Calculated properties

According to rVV10, a neutral Li interstitial in NbW3Se5Te3 (P3m1) (36-atom cell, from the pure elements) (remark: doubtful: the cell isn't fully relaxed) has a defect formation energy of -0.64 eV.